DFT results

oxygen vacancy with incorporated sulfur near the interface between amorphous SiO2 and the amorphous InGaZnO4 beneath it, 3.3 Å into the amorphous InGaZnO4 from interface 1 / HISS (remark: one site in one model; a metastable level in HSE06; the glass itself may hold the carrier; the same calculation in HSE06 missed its lab check) / (+2/+1) charge transition level above the VBM of amorphous InGaZnO4 3.35 eV
oxygen vacancy with incorporated nitrogen near the interface between amorphous Al2O3 and the amorphous InGaZnO4 beneath it, 1.5 Å into the amorphous InGaZnO4 from interface 1 / r2SCAN meta-GGA (remark: one site in one model; the glass itself may hold the carrier; the passivant doesn't stay bonded at the defect; the defect moves or rebonds away from this site; a nearby site is lower; a lower state of another sort isn't counted; includes a wider rearrangement of the stack; its depth differs with its charge; the same calculation in HSE06 missed its lab check) / (+5/+4) charge transition level above the VBM of amorphous InGaZnO4 0.54 eV
Ga_Hf defect near the interface between amorphous HfO2 and the amorphous InGaZnO4 beneath it, 2.0 Å into the amorphous HfO2 from interface 2, at a site bonded to 6 O / HISS (remark: one site in one model; a metastable level in HSE06; the same calculation in HSE06 missed its lab check) / (0/-1) charge transition level above the VBM of amorphous InGaZnO4 1.37 eV